Simulation summary

Ru (0001), bare, reaction [I]* + HfCl4 → Cl* + [I]HfCl3 at a full inhibitor layer of iodoethane (bound by EtI → C2H4* + I* + ½ H2; 2.5 per nm²), 1.57 nm² periodic slab model by r2SCAN+rVV10 (remark: not checked against measurements) => overall energy change of reaction from isolated reactants to isolated products 1.44 eV